Task: estimate the r²SCAN result for Ni2 P3 V1 (space group Pmc21, #26).
Answer: volume per atom 12.2 Å³ per atom

Task: estimate the r²SCAN result for rhombohedral tetraaluminium tricarbide (space group R-3m, #166).
Answer: B0 171 GPa
In the lab, it shows a bulk modulus of 233 GPa.

Task: estimate the r2SCAN+rVV10 result for Bi2 Nd3 Se1 (space group P-3m1, #164).
Answer: elastic shear modulus 38 GPa and modulus of elasticity 94 GPa

Task: estimate the r²SCAN result for O4 Sn1 Zr1 (space group Cmmm, #65).
Answer: calculated density 6.05 g/cm3, signed distance to the hull of all other phases (positive above) 41 meV atom⁻¹ and cohesive energy 6.12 eV/atom

Q: What does r²SCAN give for K2Te (space group Fm-3m)?
A: The r2SCAN Boltzmann-transport lattice thermal conductivity κl along the best-conducting direction at 300 K is 2.52 W m⁻¹ K⁻¹.

Q: What does PBEsol, with the gap widened to HSE06's give for As2 Ca1 Zn2 (space group P-3m1, #164)?
A: The ε∞ (scissor-corrected to the HSE06 gap) is 11.8 and the ε_static (Eg widened to the HSE06 value) is 21.3.

Q: What does Boltzmann equation in r2SCAN+U give for BaFe(SO4)2 (space group P-1) (remark: without scattering by spins)?
A: The κL,max/κL,min (r2SCAN+U, 300 K) is 1.24, the r2SCAN+U phonon thermal conductivity at 300 K in the direction of poorest heat conduction is 1.45 W m⁻¹ K⁻¹ and the average lattice thermal conductivity at 300 K from the Boltzmann transport equation with r2SCAN+U is 1.65 W m⁻¹ K⁻¹.

Q: What does time-dependent r2SCAN give for Al1 Cu2 Si2 (space group P4/nmm, #129)?
A: The energy loss at the strongest EEL peak by time-dependent density functional theory is 17.7 eV.

Task: estimate the r2SCAN's bands fitted to HSE06's (with spin-orbit coupling) result for La1 Rh1 Se3 (space group Pnma, #62) (temperature: 600, bands: hse06, doping: 19).
Answer: bandgap of the input band structure (HSE06 with spin-orbit coupling, negative if the bands overlap) 0.65 eV

Q: What does Boltzmann equation in r2SCAN+U give for Mn2 O8 Sn3 (space group C2/m, #12)?
A: The proportion of κ_lat due to intermode phonon tunnelling at 300 K (Boltzmann transport, r²SCAN+U) is 3.05 % and the r2SCAN+U BTE mode-averaged phonon linewidth normalized by frequency at 300 K is 1.71 %.

Q: What does r2SCAN+rVV10 give for Ga1 Nd4 Te3 (space group P2/c, #13)?
A: The elastic shear modulus is 34 GPa and the modulus of elasticity is 86 GPa.

Task: estimate the r²SCAN result for Ca3Ru4Ge4 (space group I-43m).
Answer: E_f -0.56 eV/atom

Task: estimate the r²SCAN result for Cs2MnFe(CN)6 (space group Fm-3m).
Answer: net spin moment 0.31 Bohr magnetons per atom

Task: estimate the HSE06 result for HoAl3Cl12 (space group P3112) (remark: 4f levels left out).
Answer: computed energy gap 5.76 eV

Q: What does r²SCAN give for SrSb4O11 (space group P6322)?
A: The B0 is 166 GPa.

Task: estimate the AMSET without the carriers' screening of phonons (r2SCAN's bands fitted to HSE06's, with spin-orbit coupling) result for MgZnTe2 (space group P-4m2).
Answer: AMSET hole drift mobility at T = 900 K 10 cm² V⁻¹ s⁻¹, AMSET power factor S²σ at optimal hole doping at 900 K 13.8 μW/(cm K²), AMSET-predicted Seebeck coefficient α at nh = 10¹⁹ cm⁻³ and T = 900 K 462 μV/K, p-type zT_max at 900 K for an assumed κ_lat 0.76, hole drift mobility along the second-best axis at T = 900 K from AMSET 11 cm² V⁻¹ s⁻¹ and 1/τ_POP (holes, pure crystal, 900 K) 204.6 per ps

Q: What does r²SCAN give for Nb4 Si5 V2 (space group Ibam, #72)?
A: The calculated density is 6.35 g/cm3, the signed distance to the hull of all other phases (positive above) is -15 meV atom⁻¹, the cohesive energy is 5.99 eV/atom and the Fermi-level density of states is 0.56 per eV per atom.

Task: estimate the r2SCAN+rVV10 result for the (0 1 0) face of Hg1 Se3 Zn2 (space group Cc, #9).
Answer: surface energy γ 0.43 J m-2

Task: estimate the derived from AMSET without the carriers' screening of phonons (r2SCAN's bands fitted to HSE06's, with spin-orbit coupling), and from the phonons' Boltzmann equation (r2SCAN) result for BaCu2GeS4 (space group P3121).
Answer: p-type zT_max at 900 K with κ_lat extrapolated from 300 K 0.52

Q: What does phonons alone in r2SCAN, at 300 K give for Mo1 Pt2 Si3 (space group Pmc21, #26)?
A: The 300 K mean free path of conduction electrons is 12.1 nm.

Q: What does GGA-PBEsol give for In3 Se2 Te2 (space group C2/m, #12) (wavelength: 633, thickness: 10)?
A: The minimum ħω_p over polarizations is 2.75 eV, the second-highest principal plasma energy divided by the highest is 0.97, the reflectivity at 633 nm is 36 %, the plasmonic figure of merit −ε′/ε″ at 633 nm is 0.00, the lightness L* is 70 and the red–green coordinate a* is -2.

Q: What does r²SCAN give for Ta2Ga3Al3 (space group P-4m2)?
A: The E_f is -0.32 eV/atom.

Q: What does r²SCAN give for Be2 N3 P1 (space group Cmc21, #36)?
A: The E_f is -1.17 eV/atom.

Task: estimate the an independent-particle absorption spectrum (r2SCAN, shifted to HSE06's gap) result for O6 Se2 Ti1 (space group P21/c, #14) (gap: HSE06, wavelength: 589, thickness: 500).
Answer: computed offset of the absorption edge above Eg 0.15 eV, n(589 nm) 2.10 and refractive-index anisotropy at 589 nm 0.209

Task: estimate the r²SCAN result for LaGaSe2 (space group R-3m).
Answer: calculated density 5.12 g/cm3, signed distance to the hull of all other phases (positive above) 194 meV atom⁻¹ and cohesive energy 4.40 eV/atom

Q: What does r²SCAN give for rock-salt scandium monoselenide?
A: The calculated density is 5.06 g/cm3, the signed distance to the hull of all other phases (positive above) is 33 meV atom⁻¹, the cohesive energy is 5.08 eV/atom and the Fermi-level density of states is 0.60 per eV per atom.

Q: What does r²SCAN give for the (1 0 1) face of Nb4 Ni1 Si1 (space group P4/mcc, #124) (NSP calculation)?
A: The surface energy γ is 2.58 J m-2.

Q: What does r²SCAN give for Bi5Rh2O12 (space group C2/m)?
A: The E_f is -1.13 eV/atom.

Q: What does r²SCAN give for the (0 0 1) face of O9 S2 Sb2 (space group P41212, #92)?
A: The surface energy γ is 0.15 J m-2.

Q: What does r2SCANh give for HgGeN2 (space group Pna21)?
A: The net spin moment is 0.00 Bohr magnetons per atom.

Task: estimate the perturbation theory (r2SCAN) result for InI2 (indium(I) tetraiodoindate(III)) (space group Pnna, #52).
Answer: optical dielectric constant (AMSET input) 5.0

Task: estimate the r²SCAN result for the (10-14) surface of HfZrN2 (space group R-3m).
Answer: surface energy γ 1.62 J m-2